Computed values

gaseous GeCl2(NH2Me) was studied in PBE0-D3(BJ), where its dipole moment equals 5.84 D, its HOMO energy level equals -7.09 eV, its theoretical energy difference between the LUMO and the HOMO equals 6.15 eV, its zero-point vibrational energy equals 184.1 kJ mol⁻¹, its standard-state entropy at 298 K equals 384 J/(mol K) and its harmonic ν̃ of the most intense IR band equals 335 cm^-1.
titanium-doped wurtzite Al0.75Sc0.25N (12.5% of the cation sites) with 4.17% compensating cation vacancies (cell and ions relaxed to zero stress, one Al28Sc12Ti6N48 SQS cell, single ferroelectric domain) was studied in r2SCAN+rVV10 (remark: functionals disagree widely), where its e33 (clamped-ion) equals -0.35 C m⁻² and its internal-strain contribution to the piezoelectric constant e33 equals 4.12 C m⁻².
The etch step (*O)2(*S)SiF + HF(g) + H2O(g) → (*O)2SiF2 + *SH + H2O(g) (HF breaking the Si-S back bond, with H2O as the proton's relay; S in place of one of the site's O neighbours) on α-cristobalite SiO2(101) surface with 4.9 single silanols/nm² (in-plane cell area of 1.63 nm²) was studied in HSE06-D3(BJ)//r2SCAN+rVV10 with a ωB97M-V cluster correction (remark: not checked against measurements), where its total adsorption energy of the two co-adsorbed reactants (negative for exothermic adsorption) equals -1.25 eV, its energy of the separated products relative to the separated reactants equals -0.08 eV, its E(adsorbed products) − E(separated reactants) equals -0.48 eV and its energy required to desorb the volatile reaction product equals 0.40 eV.
Within ωB97M-V//ωB97X-D3(BJ), the gas-phase ligand exchange Rh(C2H4)2(acac) + BH3 → RhH(C2H4)2 + BH2OC(CH3)(CHC(CH3)(O)) (acac: acetylacetonate) (remark: not checked against measurements) is found to have an enthalpy of reaction at 298 K of -42.8 kJ mol⁻¹, a ΔG_r at 1 bar and 100 °C of -58.3 kJ mol⁻¹, a ΔG_r at 1 bar and 200 °C of -62.8 kJ mol⁻¹, a ΔG_r at 1 bar and 300 °C of -67.1 kJ mol⁻¹ and a ΔG_r at 1 bar and 400 °C of -71.5 kJ mol⁻¹.
Within DFT (r2SCAN), an H atom (neighbours Ga at 1.73 Å (which has 3 O), Zn at 1.83 Å (3 O), Ga at 2.13 Å (4 O); nearest O at 2.46 and 2.62 Å; H at 1.77 Å) at an O vacancy holding two H (charge +1; as two H on metals; the missing O was bonded to 2 Ga and 1 Zn; nearest metals Zn at 1.8 Å, Ga at 1.9 Å, Ga at 2.2 Å, Ga at 3.0 Å and Ga at 3.3 Å) in amorphous Ga-Zn mixed oxide with a molar Ga-to-Zn ratio of 2:1 (remark: a learned potential made the glass; the structure isn't a minimum in HSE06; this form is never the stable one in HSE06) is found to have a s-orbital spin population in the atom's PAW sphere of 0.118 electrons.
breakdown of SiCl(CH3)2 already adsorbed on cobalt (0001) into SiClCH3* and CH3* was studied in rev-vdW-DF2 (remark: this method missed its lab check), where its reaction barrier measured from the adsorbed reactant equals 0.53 eV.
Within DFT (r2SCAN), the Σ3 (11-1)/(-1-15)[1-10] asymmetric tilt grain boundary in rock-salt TiN (remark: not checked against measurements; a lower structure may exist) is found to have a grain boundary formation energy of 2.471 J/m^2 and an excess volume per unit area of 0.65 Å.
The oxygen vacancy next to a nitrogen substitutional on oxygen (V_O–N_O) in InGaZnO4 in P2/m (Ga and Zn ordered in rows, charge 0, spin 1/2, on the O site with 2 Ga and 2 Zn at a mean 1.99 Å and the O site with 2 Ga and 2 Zn at a mean 2.03 Å, about C1 symmetry, nucleus: In with 6 O at 2.14 to 2.22 Å, 3.6 Å from the atom with the most spin) was studied in DD-PBE0 on HSE06 geometries (remark: this charge is never the stable one; the sign means little, as η is near 1), where its quadrupolar coupling constant C_Q of ¹¹⁵In equals 152 MHz.
SiH2(NEt2)2 adsorbed on bare CoSi2(111), ending in a Si-Co-Si trilayer (coverage 0.91 per nm², intact) was studied in r2SCAN+rVV10 (remark: partly dissociated, with a bond stretched by over 18%; at best metastable, as a reacted form is lower in r2SCAN+rVV10), where its deformation energy of the surface equals 0.34 eV, its molecular deformation energy on adsorption equals 5.01 eV, its interaction energy between the deformed adsorbate and the deformed surface equals -7.58 eV and its dispersion component of the adsorption energy from the nonlocal correlation functional equals -0.98 eV.
Within transition-state theory on HSE06-D3(BJ)//r2SCAN+rVV10, the reaction [C2H3O2]* + TiCl4 → Cl* + [C2H3O2]TiCl3 at a full inhibitor layer of acetic acid (bound by AcOH + NH2* → C2H3O2* + NH3; 4.3 per nm²), less one molecule per cell, on amorphous Si3N4 with 4.3 NH2 and 4.3 NH per nm² (1.16 nm² cell, gas at 10 Pa) (remark: not checked against measurements; its edge-sharing tetrahedra may be unusually reactive; one patch of a glass that a learned potential made; the slab has a lower form; with estimated vibrations) is found to have a log10 of the net rate per site in s⁻¹ at 150 °C, for this reaction in the absence of competing ones of -13.1, a log10 of the net rate per site in s⁻¹ at 250 °C, for this reaction in the absence of competing ones of -8.1 and a log10 of the net rate per site in s⁻¹ at 350 °C, for this reaction in the absence of competing ones of -5.4.
the breaking of the Si-O bond in a cluster model of SiO2, Si(OH)2F-OSiH3, on reaction with H2PO4⁻ in the aqueous phase (3 additional explicit water molecules, 1 M etchant, associative mechanism) was studied in ωB97M-V/SMD//B3LYP-D4 (remark: this method missed its lab check), where its Gibbs free energy of association of the separated reactants into the reactant complex at 25 °C equals 3.3 kJ mol⁻¹, its G(TS1) − G(separated reactants) for Si–O formation at 25 °C equals 14.6 kJ mol⁻¹, its Gibbs free energy of the first intermediate (adduct) relative to the separated reactants at 25 °C equals 5.7 kJ mol⁻¹, its ΔG of the second intermediate vs. separated reactants (adduct, 25 °C) equals 42.6 kJ mol⁻¹, its Gibbs free energy change from the isolated reactants to transition state 3 (silicon–oxygen bond scission) at 25 °C equals 44.4 kJ mol⁻¹ and its Gibbs free energy of the product complex relative to the separated reactants at 25 °C equals 14.0 kJ mol⁻¹.
The etch step *NH2 + *NH → *N + NH3(g) (NH3 forming from NH2 and a neighbouring NH; once the site has reacted with 3 HF) on pristine GaN(10-10) (in-plane cell area of 0.99 nm²) was studied in r2SCAN+rVV10 (remark: not checked against measurements; a better way to the gas may need less; the initial surface may have a lower form), where its maximum energy increase from any state to any later state along the reaction path, counting desorption equals 4.48 eV.